First-principles data

BaSrMgPd (R3m) was studied in r²SCAN+rVV10, where its formation energy per atom equals -0.3 eV/atom. Within r2SCAN, NbZrLaN3 (#11) is found to have a formation energy per atom of -1.6 eV/atom. AlMg4Sc3 (#71) was studied in r2SCAN, where its formation energy per atom equals -0.1 eV/atom. Within r2SCAN, InPd8Mn2 (#12) is found to have a formation energy per atom of -0.4 eV/atom.